monoclinic Ca5P3 (C2/m, #12), (130) facet; r²SCAN+rVV10; surface energy: 0.97 J/m2